First-principles data

monoclinic hafnia in P21/c, Cu_i-Al_Hf, charge +3, spin 1/2, about C1 symmetry, nucleus: Hf with 7 O at 2.02 to 2.21 Å, 2.18 Å from the atom with the most spin by HSE (remark: the isotropic part lacks core polarization) -> ¹⁷⁷Hf Fermi contact hyperfine interaction -16.5 MHz, dipolar ¹⁷⁷Hf hyperfine coupling constant T (A∥ = a_iso + 2T) 0.65 MHz